DFT results

Hf2PtNiGe2 [P-4m2, no. 115], +2% biaxial strain in the (001) plane, other dimensions held; DFT (PBE); mean NN distance 2.614 Å; shortest Pt nearest-neighbour distance 2.677 Å; first-shell Pt bond distance (max.) 2.690 Å
MnFeAs [P-62m, no. 189], +3% biaxial strain in the (10-10) plane, other dimensions held; DFT (PBE); mean NN distance 2.470 Å; shortest As nearest-neighbour distance 2.401 Å; first-shell As bond distance (max.) 2.638 Å
CsPbI3 [Pm-3m, no. 221], on the lattice of CsPbBr3; DFT (PBE); mean NN distance 3.252 Å; mean I-site bond distance (CN = 2) 3.003 Å
Co2P [Fm-3m, no. 225], on the lattice of Ir2P; DFT (PBEsol); mean NN distance 2.399 Å; mean Co-site bond distance (CN = 4) 2.399 Å
ordered Sn0.5Ge0.5Sb2Te4 [Cm, no. 8], -1.5% biaxial strain in the (100) plane, other dimensions held; PBE+D3(BJ); mean NN distance 2.962 Å; shortest Sn nearest-neighbour distance 2.957 Å; first-shell Sn bond distance (max.) 3.248 Å
rock-salt ZrN [Fm-3m], +4.5% biaxial strain in the (110) plane, other dimensions held; DFT (PBEsol); mean NN distance 2.328 Å; shortest N nearest-neighbour distance 2.328 Å; first-shell N bond distance (max.) 2.378 Å
La2MnSb4 [P-4m2, no. 115], +5.4% shear strain between [100] and [001]; DFT (PBEsol); mean NN distance 2.887 Å; shortest Sb nearest-neighbour distance 2.558 Å; first-shell Sb bond distance (max.) 3.435 Å
marcasite-type RuP2 [Pnnm, no. 58], +3% uniaxial strain along [100], other dimensions held; DFT (r2SCAN); mean NN distance 2.307 Å; shortest Ru nearest-neighbour distance 2.374 Å; first-shell Ru bond distance (max.) 2.402 Å